Relaxed structures from a DFT study of Re on Al's site in Al8SbAs7 (F-43m)

They can include metastable forms and reference structures, such as a clean host or a free molecule. Learned potentials proposed many of the starting structures, and made any amorphous part.

A periodic cell (Al63As56ReSb8, charge -1, atomic moments summing to 0.6 μB), relaxed in r2SCAN:
128
Lattice="-11.485 0 11.485 0 11.485 11.485 -11.485 11.485 0" pbc="T T T"
As -2.865 0.003 2.867
As -5.731 2.871 2.869
As -8.613 5.747 2.871
As -2.873 5.74 2.868
As -5.735 8.601 2.874
As -8.587 11.409 2.91
Al -4.304 4.314 4.31
Al -7.172 7.175 4.314
Al -10.055 10.029 4.323
Al -12.891 12.932 4.28
Sb -5.742 0 5.743
As -8.614 2.87 5.747
As -2.864 2.868 5.728
Sb -11.489 5.744 5.743
As -5.74 5.74 5.742
As -14.358 8.613 5.745
As -2.867 8.614 5.748
As -11.486 11.482 5.736
As -8.616 14.358 5.742
Sb -11.483 17.223 5.74
As -8.611 8.602 5.751
Al -7.175 4.315 7.173
Al -9.989 7.237 7.239
Al -4.31 7.176 7.171
Al -7.234 9.988 7.237
Al -12.916 10.059 7.168
Al -10.054 12.914 7.163
Al -15.732 12.989 7.232
Al -12.983 15.732 7.231
As -8.618 0.007 8.614
As -11.484 2.879 8.611
As -5.752 2.871 8.612
As -14.359 5.75 8.61
As -8.612 5.747 8.603
As -2.872 5.748 8.612
As -17.23 8.615 8.613
As -11.495 8.615 8.611
As -5.733 8.614 8.616
As -0.008 8.618 8.616
As -14.363 11.479 8.611
As -8.615 11.49 8.612
As -2.858 11.482 8.623
As -11.483 14.352 8.61
As -5.749 14.356 8.612
As -8.614 17.221 8.611
Al -10.051 4.32 10.045
Al -7.236 7.236 9.986
Al -9.992 9.989 9.988
Al -12.987 12.979 9.988
Al -15.739 15.734 9.987
Al -10.058 15.795 10.049
Al -12.919 7.177 10.054
Al -15.811 10.062 10.057
Al -4.304 10.054 10.05
Al -18.69 12.94 10.065
Al -7.173 12.915 10.052
Al -12.918 18.662 10.052
As -14.353 2.876 11.483
As -8.689 2.868 11.497
As -11.492 5.747 11.475
Sb -5.747 5.74 11.488
As -14.365 8.617 11.474
As -8.614 8.614 11.488
As -2.862 8.623 11.478
As -17.248 11.486 11.483
Sb -11.49 11.484 11.484
As -5.738 11.486 11.483
Sb -22.894 11.56 11.547
As -14.365 14.354 11.491
As -8.616 14.357 11.479
As -11.487 17.226 11.485
As -8.618 20.094 11.486
Al -12.909 4.309 12.917
Al -10.059 7.168 12.908
Al -18.655 10.028 12.919
Al -7.171 10.053 12.912
Al -15.817 12.916 12.914
Al -4.297 12.918 12.911
Al -12.924 15.796 12.915
Al -10.054 18.662 12.916
Al -15.729 7.233 12.981
Al -12.989 9.989 12.978
Al -9.992 12.978 12.979
Al -18.754 15.724 12.963
Al -7.234 15.732 12.979
Al -15.73 18.726 12.97
Al -12.951 21.496 12.964
Re -21.377 12.953 13.064
As -11.451 2.855 14.287
As -8.615 5.755 14.354
As -11.484 8.612 14.351
As -5.746 8.614 14.354
As -14.365 11.492 14.352
As -8.614 11.478 14.356
As -17.242 14.358 14.35
As -11.493 14.357 14.355
As -14.364 17.222 14.357
As -11.482 20.095 14.354
Al -12.982 7.232 15.732
Al -15.735 9.988 15.735
Al -18.73 12.97 15.732
Al -7.234 12.981 15.731
Al -21.484 15.723 15.709
Al -9.991 15.734 15.734
Al -12.98 18.722 15.727
Al -15.728 21.481 15.726
Al -10.06 10.05 15.794
Al -12.924 12.916 15.794
Al -15.812 15.789 15.785
Al -18.665 18.658 15.79
As -8.616 8.614 17.221
Sb -17.219 11.489 17.237
As -11.487 11.488 17.225
As -14.364 14.358 17.217
As -17.232 17.227 17.225
Al -12.917 10.055 18.66
Al -10.058 12.92 18.665
Al -15.723 12.976 18.732
Al -12.983 15.73 18.718
Al -18.666 15.79 18.653
Al -21.481 18.723 18.722
Al -15.801 18.661 18.658
Al -18.731 21.481 18.724
Al -12.954 12.975 21.493
Al -15.732 15.73 21.474
Al -18.729 18.721 21.478
Al -21.488 21.49 21.491
Sb -17.227 17.227 22.966

A periodic cell (Al63As56ReSb8, charge +1, atomic moments summing to 0.8 μB), relaxed in r2SCAN:
128
Lattice="-11.485 0 11.485 0 11.485 11.485 -11.485 11.485 0" pbc="T T T"
As -5.742 2.872 2.869
As -2.877 5.739 2.876
As -5.745 8.608 2.873
Al -4.319 4.309 4.308
Al -7.178 7.167 4.306
Al -10.087 10.028 4.332
Al -12.94 12.886 4.333
Sb -5.743 0.005 5.738
As -8.615 2.873 5.742
As -2.871 2.878 5.736
As -5.744 5.743 5.742
Sb -0.008 5.739 5.733
As -14.358 8.613 5.748
As -8.611 8.611 5.736
As -2.873 8.617 5.749
Sb -5.747 11.481 5.734
As -11.486 11.485 5.752
As -8.618 14.357 5.759
Al -7.177 4.308 7.168
Al -9.999 7.235 7.237
Al -4.312 7.174 7.173
Al -12.923 10.048 7.178
Al -7.242 9.993 7.24
Al -10.055 12.915 7.186
Al -15.733 12.975 7.237
Al -12.978 15.731 7.242
As -5.748 2.878 8.616
As -14.357 5.747 8.611
As -8.608 5.737 8.614
As -2.87 5.752 8.613
As -17.221 8.613 8.61
As -11.493 8.613 8.611
As -5.736 8.617 8.61
As -0.009 8.625 8.626
As -14.358 11.479 8.611
As -8.616 11.489 8.616
As -2.862 11.472 8.624
As -11.482 14.355 8.616
As -5.747 14.353 8.61
As -8.616 17.222 8.609
Al -10.074 4.32 10.033
Al -12.919 7.176 10.047
Al -7.237 7.245 9.991
Al -9.995 9.989 9.989
Al -15.793 10.05 10.047
Al -18.649 12.896 10.033
Al -12.981 12.976 9.989
Al -15.726 15.733 9.992
Al -4.318 10.055 10.059
Al -7.177 12.918 10.051
Al -10.05 15.793 10.051
Al -12.913 18.654 10.059
As -11.482 5.748 11.479
Sb -5.735 5.751 11.475
As -14.356 8.614 11.473
As -8.615 8.617 11.488
As -2.861 8.624 11.476
Sb -22.93 11.54 11.543
As -17.225 11.486 11.478
Sb -11.486 11.485 11.481
As -5.751 11.485 11.484
As -20.111 14.345 11.52
As -2.881 14.35 11.488
As -14.354 14.355 11.489
As -8.616 14.354 11.477
As -11.486 17.218 11.483
Sb -5.742 17.223 11.482
As -8.619 20.085 11.482
Al -12.945 4.334 12.884
Al -10.056 7.184 12.913
Al -18.638 10.021 12.881
Al -7.177 10.053 12.918
Al -15.787 12.914 12.911
Al -4.327 12.916 12.915
Al -12.919 15.793 12.919
Al -10.055 18.643 12.912
Al -15.731 7.237 12.967
Al -12.98 9.991 12.972
Re -21.446 13.001 13.029
Al -9.992 12.978 12.976
Al -7.241 15.73 12.974
Al -18.702 15.755 13.003
Al -15.728 18.728 12.983
Al -12.984 21.469 13.007
As -11.486 2.859 14.333
As -20.107 11.48 14.338
As -8.611 5.764 14.354
As -11.481 8.619 14.353
As -5.745 8.616 14.355
As -14.352 11.49 14.352
As -8.616 11.48 14.354
As -2.88 11.494 14.353
As -17.208 14.359 14.351
As -11.491 14.354 14.353
As -14.358 17.223 14.355
As -8.615 17.228 14.354
As -11.479 20.083 14.356
Al -12.981 7.246 15.727
Al -15.727 9.992 15.725
Al -18.713 13.021 15.739
Al -7.24 12.979 15.728
Al -21.442 15.742 15.735
Al -9.994 15.731 15.728
Al -12.988 18.715 15.739
Al -15.736 21.472 15.737
Al -10.051 10.054 15.793
Al -12.917 12.918 15.792
Al -15.792 15.8 15.799
Al -18.653 18.665 15.799
As -8.614 8.614 17.221
As -11.484 11.486 17.22
As -14.358 14.354 17.221
As -17.228 17.226 17.226
Sb -11.485 17.225 17.225
Al -10.052 12.917 18.643
Al -12.911 10.057 18.652
Al -15.732 12.982 18.721
Al -12.987 15.736 18.715
Al -18.655 15.799 18.661
Al -21.473 18.725 18.722
Al -15.797 18.657 18.656
Al -18.715 21.47 18.713
As -8.611 11.493 20.085
As -11.476 14.356 20.084
Al -12.983 13.012 21.461
Al -15.736 15.733 21.465
Al -18.716 18.713 21.464
Al -21.447 21.478 21.466

A periodic cell (Al31As28ReSb4, charge +2, net moment 2 μB), relaxed in HSE06:
64
Lattice="0 11.485 0 -11.485 0 0 0 0 11.485" pbc="T T T"
Sb -11.424 0.062 0.031
As -8.664 2.822 0.018
As -2.89 2.866 0.004
As -8.62 8.596 0.004
Al -4.319 1.426 1.431
Al -1.476 4.347 1.373
Al -10.06 7.167 1.431
Al -7.14 10.01 1.373
Al -7.23 4.256 1.533
Al -4.254 7.232 1.478
Al -1.504 9.982 1.53
Re -9.969 1.517 1.566
As -2.883 0.006 2.865
As -5.723 2.876 2.866
As -0.011 2.868 2.859
As -2.877 5.737 2.873
As -8.61 5.763 2.866
As -11.48 8.603 2.865
As -5.749 8.61 2.873
As -8.618 11.476 2.859
Al -1.505 7.237 4.249
Al -4.249 9.981 4.249
Al -1.478 1.384 4.348
Al -7.219 1.549 4.261
Al -9.937 4.267 4.261
Al -4.314 4.315 4.316
Al -7.172 7.172 4.316
Al -10.102 10.008 4.348
As -2.878 2.874 5.737
As -5.744 5.742 5.742
Sb -0.012 5.733 5.728
As -8.612 8.608 5.737
As -2.876 8.611 5.748
Sb -5.753 11.474 5.728
As -0.006 11.48 5.749
As -8.615 2.871 5.761
Al -10.06 1.427 7.165
Al -4.259 1.493 7.237
Al -7.171 4.315 7.175
Al -1.505 4.254 7.232
Al -9.993 7.227 7.237
Al -4.315 7.171 7.171
Al -7.232 9.981 7.232
Al -1.44 10.046 7.171
As -8.615 0.009 8.594
As -11.477 2.871 8.594
As -5.758 2.873 8.616
As -8.614 5.728 8.616
As -2.874 5.752 8.61
As -5.734 8.612 8.61
As -0.012 8.623 8.621
As -2.863 11.474 8.621
Al -7.15 1.38 10.021
Al -1.514 1.548 9.966
Al -10.106 4.336 10.021
Al -4.255 4.253 9.978
Al -7.233 7.231 9.978
Al -1.441 7.177 10.048
Al -9.938 9.973 9.966
Al -4.309 10.045 10.048
Sb -5.759 5.727 11.473
As -0.005 5.754 11.478
As -2.857 8.629 11.476
As -5.732 11.481 11.478

A periodic cell (Al31As28ReSb4, charge +1, net moment 1 μB), relaxed in HSE06:
64
Lattice="0 11.485 0 -11.485 0 0 0 0 11.485" pbc="T T T"
Sb -11.431 0.057 0.015
As -2.886 2.872 0
As -8.616 8.602 0
Al -4.319 1.429 1.425
Al -1.455 4.326 1.389
Al -10.058 7.169 1.425
Al -7.161 10.033 1.389
Re -9.968 1.519 1.529
Al -7.243 4.245 1.518
Al -4.253 7.234 1.477
Al -1.493 9.994 1.509
As -8.629 0.009 2.855
As -2.881 0.006 2.86
As -11.478 2.859 2.855
As -5.731 2.872 2.864
As -2.872 5.736 2.866
As -8.615 5.756 2.864
As -11.482 8.606 2.86
As -5.752 8.615 2.866
Al -1.499 7.236 4.244
Al -4.252 9.988 4.244
Al -1.462 1.408 4.321
Al -7.229 1.524 4.255
Al -9.964 4.258 4.255
Al -4.314 4.311 4.307
Al -7.176 7.173 4.307
Al -10.079 10.025 4.321
As -2.875 2.875 5.731
As -5.743 5.744 5.734
Sb -0.006 5.743 5.735
As -8.613 8.612 5.731
As -2.875 8.612 5.74
Sb -5.744 11.481 5.735
As -0.005 11.482 5.734
As -8.613 2.874 5.755
Al -10.06 1.427 7.161
Al -4.253 1.497 7.235
Al -7.172 4.315 7.17
Al -1.503 4.254 7.228
Al -9.99 7.235 7.235
Al -4.315 7.173 7.166
Al -7.234 9.984 7.228
Al -1.436 10.051 7.163
As -8.616 0.004 8.592
As -11.484 2.872 8.592
As -5.754 2.875 8.61
As -8.613 5.733 8.61
As -2.876 5.752 8.608
As -5.736 8.612 8.608
As -0.009 8.623 8.613
As -2.864 11.478 8.613
Al -7.162 1.397 10.024
Al -1.504 1.526 9.979
Al -10.09 4.325 10.024
Al -4.256 4.253 9.982
Al -7.234 7.231 9.982
Al -1.437 7.178 10.044
Al -9.961 9.983 9.979
Al -4.31 10.05 10.043
As -8.654 2.833 11.476
Sb -5.759 5.729 11.478
As -0.004 5.75 11.473
As -2.858 8.629 11.471
As -5.737 11.484 11.473

A periodic cell (Al31As28ReSb4, charge -1, net moment 1 μB), relaxed in HSE06:
64
Lattice="0 11.485 0 -11.485 0 0 0 0 11.485" pbc="T T T"
Sb -11.425 0.061 0.074
Al -4.326 1.418 1.425
Re -9.907 1.579 1.45
Al -1.422 4.261 1.446
Al -10.068 7.16 1.425
Al -7.225 10.064 1.446
Al -7.239 4.247 1.476
Al -4.247 7.24 1.483
Al -1.482 10.004 1.478
As -8.716 0.019 2.851
As -11.468 2.77 2.851
As -5.756 2.857 2.864
As -8.629 5.73 2.864
As -2.88 5.721 2.858
As -5.765 8.606 2.858
As -0.009 8.601 2.865
As -2.886 11.477 2.865
Al -7.28 1.471 4.228
Al -10.015 4.206 4.228
Al -1.506 7.219 4.239
Al -4.267 9.981 4.239
Al -1.449 1.423 4.309
Al -4.328 4.294 4.3
Al -7.192 7.158 4.3
Al -10.063 10.037 4.309
Sb -5.752 -0.001 5.734
As -8.623 2.863 5.747
As -2.887 2.869 5.732
As -5.755 5.731 5.734
Sb -0.002 5.734 5.734
As -8.617 8.599 5.732
As -2.884 8.602 5.74
As -0.018 11.468 5.738
Al -10.069 1.417 7.163
Al -4.25 1.491 7.229
Al -1.504 4.239 7.227
Al -7.187 4.299 7.169
Al -9.995 7.236 7.229
Al -4.324 7.162 7.168
Al -7.247 9.982 7.227
Al -1.444 10.042 7.173
As -5.746 2.864 8.596
As -0.009 2.86 8.6
As -8.622 5.74 8.596
As -2.88 5.74 8.609
As -5.746 8.606 8.609
As -0.016 8.607 8.615
As -8.626 11.477 8.6
As -2.879 11.47 8.615
Al -7.179 1.421 10.023
Al -1.483 1.471 10.008
Al -4.259 4.237 9.987
Al -10.065 4.307 10.023
Al -7.25 7.227 9.988
Al -10.015 10.003 10.008
Al -1.439 7.159 10.057
Al -4.327 10.047 10.057
As -8.573 2.913 11.396
As -2.884 2.86 11.482
Sb -5.737 5.749 11.477
As -0.011 5.72 11.481
As -8.626 8.602 11.482
As -2.867 8.619 11.468
As -5.766 11.475 11.481

A periodic cell (Al31As28ReSb4, charge +4), relaxed in HSE06:
64
Lattice="0 11.485 0 -11.485 0 0 0 0 11.485" pbc="T T T"
As -8.691 2.795 0.026
As -2.876 2.845 0.029
As -0.008 5.762 0
As -8.641 8.61 0.029
As -5.724 11.478 0
Sb -11.354 0.133 0.112
Al -4.325 1.415 1.441
Al -1.48 4.368 1.372
Al -10.071 7.161 1.441
Al -7.118 10.006 1.372
Al -4.234 7.252 1.501
Re -9.93 1.556 1.579
Al -7.198 4.288 1.602
Al -1.535 9.951 1.561
As -0.011 2.835 2.834
As -8.651 11.475 2.834
As -2.888 0.007 2.869
As -5.706 2.87 2.878
As -2.88 5.73 2.876
As -8.616 5.78 2.878
As -11.479 8.598 2.869
As -5.756 8.607 2.876
Al -7.221 1.565 4.262
Al -9.921 4.265 4.262
Al -4.31 4.322 4.33
Al -7.164 7.176 4.33
Al -1.513 7.238 4.259
Al -4.248 9.973 4.259
Al -1.49 1.366 4.369
Al -10.12 9.996 4.369
As -2.875 2.875 5.742
As -5.741 5.745 5.742
Sb -0.02 5.703 5.713
As -8.611 8.611 5.742
Sb -5.783 11.466 5.713
As -8.619 2.868 5.762
As -2.881 8.605 5.751
As -0.009 11.477 5.758
Al -10.06 1.426 7.151
Al -4.26 1.483 7.213
Al -1.505 4.248 7.24
Al -7.167 4.319 7.157
Al -10.003 7.226 7.213
Al -4.318 7.169 7.166
Al -7.238 9.981 7.24
Al -1.447 10.039 7.162
As -8.63 0.026 8.603
As -11.46 2.857 8.603
As -5.758 2.876 8.611
As -8.61 5.728 8.611
As -2.864 5.761 8.602
As -5.725 8.622 8.603
As -0.024 8.614 8.609
As -2.873 11.463 8.609
Al -1.551 1.558 9.91
Al -4.222 4.247 9.942
Al -7.239 7.264 9.942
Al -9.928 9.936 9.91
Al -7.104 1.354 9.999
Al -10.132 4.383 9.999
Al -1.437 7.172 10.042
Al -4.314 10.049 10.042
Sb -5.773 5.713 11.465
As -2.858 8.628 11.454

A periodic cell (Al31As28ReSb4, charge +4), relaxed in HSE06:
64
Lattice="0 11.485 0 -11.485 0 0 0 0 11.485" pbc="T T T"
As -8.667 2.819 0.018
As -2.89 2.86 0.02
As -8.627 8.596 0.02
Sb -11.419 0.067 0.054
Al -4.331 1.421 1.433
Al -1.459 4.341 1.371
Al -10.065 7.155 1.432
Al -7.145 10.027 1.371
Al -4.197 7.289 1.505
Al -1.502 9.984 1.538
Re -9.959 1.527 1.569
Al -7.25 4.237 1.567
As -2.886 0.012 2.865
As -5.719 2.87 2.869
As -0.019 2.855 2.855
As -2.878 5.71 2.876
As -8.616 5.767 2.869
As -11.474 8.601 2.865
As -5.776 8.608 2.876
As -8.631 11.467 2.855
Al -7.234 1.553 4.244
Al -9.934 4.252 4.244
Al -1.505 7.269 4.248
Al -4.217 9.981 4.248
Al -4.33 4.308 4.327
Al -7.178 7.156 4.327
Al -1.474 1.378 4.354
Al -10.108 10.012 4.354
As -2.875 2.879 5.731
As -5.744 5.742 5.742
Sb -0.004 5.705 5.728
As -8.607 8.611 5.731
Sb -5.781 11.482 5.728
As -8.625 2.861 5.757
As -2.876 8.61 5.765
As -0.008 11.478 5.754
Al -7.175 4.311 7.141
Al -10.063 1.424 7.163
Al -4.218 1.49 7.231
Al -1.505 4.243 7.241
Al -4.322 7.164 7.165
Al -9.996 7.269 7.231
Al -7.243 9.981 7.241
Al -1.433 10.053 7.175
As -8.619 0.014 8.595
As -11.472 2.867 8.595
As -5.786 2.872 8.619
As -8.614 5.7 8.619
As -2.863 5.768 8.599
As -5.718 8.623 8.599
As -0.014 8.625 8.63
As -2.861 11.472 8.63
Al -4.193 4.233 9.93
Al -7.253 7.293 9.93
Al -7.152 1.362 10.03
Al -1.509 1.548 9.954
Al -10.124 4.334 10.03
Al -9.938 9.977 9.954
Al -1.429 7.172 10.051
Al -4.314 10.057 10.051
Sb -5.788 5.698 11.473
As -0.006 5.754 11.481
As -2.849 8.637 11.459
As -5.732 11.48 11.481

A periodic cell (Al31As28ReSb4, charge -2), relaxed in HSE06 with forces of up to 0.26 eV/Å left:
64
Lattice="0 11.485 0 -11.485 0 0 0 0 11.485" pbc="T T T"
As -2.864 2.873 0.019
Sb -5.738 5.748 0.039
As -0.015 5.743 0.026
As -8.612 8.621 0.019
As -5.742 11.471 0.026
Sb -11.372 0.113 0.178
Re -9.737 1.75 1.299
Al -4.302 1.428 1.448
Al -10.058 7.183 1.448
Al -1.383 4.247 1.491
Al -4.228 7.257 1.501
Al -1.467 10.019 1.487
Al -7.238 10.102 1.491
Al -7.234 4.251 1.565
As -8.762 0.107 2.784
As -11.379 2.724 2.785
As -2.867 0.002 2.892
As -5.73 2.854 2.909
As -2.866 5.73 2.872
As -8.632 5.756 2.909
As -11.483 8.618 2.892
As -5.755 8.62 2.872
Al -7.302 1.459 4.217
Al -10.026 4.184 4.217
Al -1.396 1.465 4.286
Al -4.312 4.308 4.325
Al -7.177 7.174 4.325
Al -1.496 7.229 4.258
Al -4.257 9.99 4.259
Al -10.02 10.09 4.286
As -2.856 2.886 5.735
As -8.6 8.629 5.735
As -0.003 11.483 5.742
Sb -5.748 0.015 5.755
As -8.61 2.875 5.759
Sb -11.47 5.738 5.755
As -5.748 5.738 5.762
As -2.871 8.614 5.766
Al -10.058 1.428 7.175
Al -4.221 1.513 7.236
Al -7.184 4.301 7.2
Al -4.314 7.171 7.194
Al -9.972 7.264 7.236
Al -1.425 10.061 7.191
Al -1.499 4.245 7.256
Al -7.241 9.987 7.256
As -2.867 -0.001 8.631
As -5.736 2.855 8.612
As -0.012 2.855 8.622
As -8.63 5.75 8.613
As -2.879 5.745 8.639
As -5.74 8.607 8.639
As -0.001 8.619 8.63
As -8.63 11.474 8.622
Al -7.16 1.383 10.043
Al -4.261 4.233 10.015
Al -10.103 4.325 10.043
Al -7.253 7.225 10.015
Al -1.456 1.45 10.059
Al -1.43 7.171 10.073
Al -10.035 10.029 10.058
Al -4.315 10.055 10.073
As -8.424 3.061 11.28
As -2.855 8.631 11.476

A periodic cell (Al31As28ReSb4, net moment 2 μB), relaxed in HSE06:
64
Lattice="0 11.485 0 -11.485 0 0 0 0 11.485" pbc="T T T"
As -2.879 2.868 0.009
Sb -5.746 5.74 0.001
As -8.618 8.607 0.009
Sb -11.402 0.084 0.079
Al -4.321 1.425 1.432
Al -1.423 4.288 1.425
Al -10.061 7.165 1.432
Al -7.198 10.063 1.425
Re -9.875 1.612 1.495
Al -7.248 4.238 1.489
Al -4.246 7.241 1.485
Al -1.473 10.014 1.501
As -0.009 2.788 2.877
As -5.755 2.859 2.867
As -8.627 5.731 2.867
As -2.874 5.723 2.866
As -5.763 8.612 2.865
As -0.005 8.6 2.871
As -8.698 11.478 2.877
As -2.886 11.481 2.871
Al -7.264 1.487 4.248
Al -9.999 4.222 4.248
Al -1.505 7.224 4.248
Al -4.262 9.981 4.248
Al -1.466 1.409 4.334
Al -4.327 4.299 4.304
Al -7.187 7.16 4.304
Al -10.077 10.02 4.333
As -2.885 2.875 5.738
As -5.746 5.74 5.735
Sb -0.004 5.739 5.742
As -8.612 8.601 5.738
As -2.878 8.608 5.747
Sb -5.747 11.482 5.742
As -0.014 11.472 5.748
As -8.617 2.869 5.759
Al -10.064 1.422 7.168
Al -4.242 1.494 7.236
Al -1.507 4.249 7.232
Al -7.175 4.311 7.172
Al -9.993 7.244 7.236
Al -4.318 7.168 7.174
Al -7.237 9.979 7.232
Al -1.44 10.046 7.182
As -5.732 2.877 8.596
As -0.005 2.869 8.598
As -8.609 5.754 8.596
As -2.875 5.751 8.617
As -5.736 8.611 8.617
As -0.007 8.623 8.63
As -8.617 11.481 8.598
As -2.864 11.479 8.629
Al -7.149 1.413 10.001
Al -1.477 1.499 10.013
Al -4.252 4.248 9.994
Al -10.073 4.336 10.001
Al -7.238 7.234 9.994
Al -9.987 10.009 10.013
Al -1.436 7.172 10.06
Al -4.314 10.05 10.06
As -8.58 2.906 11.357
As -5.752 0.001 11.48
As 0 5.734 11.481
As -2.854 8.632 11.482

A periodic cell (Al31As28ReSb4), relaxed in HSE06 with forces of up to 0.27 eV/Å left:
64
Lattice="0 11.485 0 -11.485 0 0 0 0 11.485" pbc="T T T"
Sb -11.452 0.034 0.042
As -8.627 2.86 0.002
As -2.88 2.868 0.002
As -8.618 8.606 0.002
Al -4.32 1.426 1.429
Al -1.437 4.301 1.421
Al -10.061 7.166 1.429
Al -7.185 10.049 1.421
Re -9.976 1.51 1.495
Al -7.24 4.246 1.499
Al -4.251 7.235 1.484
Al -1.498 9.988 1.492
As -8.651 0.018 2.859
As -2.878 0.002 2.864
As -11.468 2.835 2.859
As -5.732 2.874 2.869
As -2.87 5.737 2.867
As -8.612 5.755 2.869
As -5.75 8.616 2.867
As 0.001 8.608 2.864
Al -7.241 1.507 4.246
Al -9.979 4.245 4.246
Al -1.496 7.235 4.247
Al -4.251 9.99 4.247
Al -1.454 1.421 4.32
Al -4.313 4.311 4.309
Al -7.176 7.173 4.309
Al -10.065 10.032 4.32
Sb -5.742 0.002 5.737
As -2.878 2.877 5.741
As -5.746 5.74 5.741
Sb 0.001 5.744 5.737
As -8.61 8.608 5.741
As -2.875 8.611 5.746
As -0.005 11.481 5.738
As -8.615 2.871 5.753
Al -10.061 1.425 7.168
Al -4.254 1.496 7.241
Al -7.177 4.309 7.176
Al -1.493 4.252 7.231
Al -9.99 7.232 7.241
Al -4.316 7.17 7.172
Al -7.234 9.993 7.231
Al -1.434 10.052 7.169
As -8.618 0.002 8.602
As -5.754 2.873 8.617
As 0.001 2.868 8.602
As -8.613 5.732 8.617
As -2.874 5.747 8.61
As -5.739 8.613 8.61
As -0.007 8.619 8.615
As -2.868 11.479 8.615
Al -7.179 1.416 10.044
Al -1.491 1.501 9.996
Al -4.255 4.25 9.99
Al -10.07 4.307 10.044
Al -7.236 7.231 9.99
Al -9.985 9.995 9.996
Al -1.433 7.172 10.05
Al -4.314 10.053 10.05
Sb -5.748 5.738 11.483
As -0.007 5.742 11.48
As -2.87 8.616 11.47
As -5.745 11.479 11.48

A periodic cell (Al31As28ReSb4, charge -1, net moment 5 μB), relaxed in HSE06 with forces of up to 0.11 eV/Å left:
64
Lattice="0 11.485 0 -11.485 0 0 0 0 11.485" pbc="T T T"
Sb -11.314 0.172 0.135
Sb -5.907 5.579 0.157
Al -4.319 1.419 1.424
Al -1.417 4.274 1.424
Al -10.067 7.167 1.424
Al -4.301 7.185 1.447
Al -1.445 10.041 1.44
Al -7.212 10.069 1.424
Re -9.71 1.776 1.534
Al -7.553 3.933 1.609
As -2.871 5.73 2.848
As -5.756 8.616 2.848
As -0.015 8.612 2.847
As -2.874 11.471 2.847
As -8.648 0.025 2.89
As -11.461 2.838 2.89
As -5.75 2.823 2.878
As -8.664 5.737 2.878
Al -1.503 7.23 4.236
Al -4.256 9.983 4.236
Al -1.446 1.422 4.289
Al -7.246 1.469 4.272
Al -10.017 4.24 4.273
Al -4.33 4.298 4.273
Al -7.188 7.156 4.273
Al -10.064 10.04 4.289
As -2.885 2.871 5.698
As -5.748 5.738 5.716
As -8.615 8.601 5.698
As -2.883 8.604 5.741
As -0.013 11.473 5.724
As -8.613 2.873 5.76
Sb -0.025 5.758 5.773
Sb -5.728 11.461 5.773
Al -10.064 1.422 7.154
Al -4.208 1.49 7.23
Al -1.553 4.25 7.226
Al -7.177 4.309 7.166
Al -4.325 7.161 7.173
Al -9.996 7.278 7.23
Al -7.236 9.933 7.226
Al -1.439 10.047 7.171
As -5.706 2.88 8.572
As -0.046 2.857 8.563
As -2.918 5.736 8.64
As -8.606 5.78 8.572
As -5.75 8.568 8.64
As -0.014 8.638 8.636
As -8.629 11.44 8.563
As -2.848 11.473 8.636
Al -7.128 1.37 9.914
Al -10.116 4.358 9.914
Al -1.45 1.466 10.039
Al -1.452 7.172 10.047
Al -10.02 10.037 10.039
Al -4.315 10.034 10.047
Al -4.315 4.268 10.056
Al -7.218 7.171 10.056
As -8.605 2.881 11.135
As -2.877 2.862 11.483
As -0.005 5.73 11.46
As -8.624 8.609 11.483
As -2.875 8.611 11.48
As -5.756 11.481 11.46

A periodic cell (Al31As28ReSb4, charge +1, net moment 3 μB), relaxed in HSE06:
64
Lattice="0 11.485 0 -11.485 0 0 0 0 11.485" pbc="T T T"
As -2.882 2.866 0.007
As -8.62 8.604 0.007
As -2.851 8.635 0.001
Sb -11.414 0.072 0.061
Al -4.321 1.423 1.433
Al -1.438 4.304 1.408
Al -10.063 7.165 1.432
Al -7.182 10.048 1.408
Re -9.89 1.596 1.523
Al -7.235 4.251 1.482
Al -4.246 7.24 1.482
Al -1.483 10.003 1.523
As -2.888 0 2.875
As -0.036 2.787 2.896
As -5.749 2.868 2.856
As -8.618 5.738 2.856
As -2.876 5.724 2.867
As -5.762 8.61 2.867
As -0.001 8.598 2.875
As -8.699 11.45 2.897
Al -7.254 1.518 4.241
Al -9.968 4.232 4.241
Al -1.51 7.226 4.249
Al -4.26 9.976 4.249
Al -4.327 4.303 4.306
Al -7.183 7.16 4.306
Al -1.486 1.385 4.367
Al -10.101 10 4.367
As -2.892 2.875 5.743
As -5.744 5.742 5.735
Sb -0.007 5.729 5.726
As -8.611 8.595 5.743
Sb -5.757 11.479 5.726
As -8.618 2.868 5.758
As -2.878 8.608 5.751
As -0.017 11.469 5.767
Al -10.062 1.424 7.169
Al -4.253 1.491 7.234
Al -7.172 4.315 7.168
Al -1.507 4.251 7.229
Al -9.995 7.234 7.234
Al -4.317 7.169 7.174
Al -7.235 9.979 7.229
Al -1.446 10.04 7.191
As -8.607 0.008 8.593
As -11.478 2.879 8.593
As -5.735 2.88 8.596
As -8.606 5.752 8.596
As -2.869 5.755 8.613
As -5.731 8.617 8.613
As -0.007 8.623 8.636
As -2.864 11.479 8.636
Al -7.137 1.412 9.999
Al -1.485 1.535 9.988
Al -10.074 4.349 9.999
Al -4.247 4.253 9.983
Al -7.233 7.239 9.983
Al -9.951 10.001 9.988
Al -1.437 7.173 10.064
Al -4.313 10.049 10.064
As -8.594 2.892 11.373
As -5.75 0.002 11.482
As -11.484 5.736 11.482
Sb -5.741 5.745 11.472
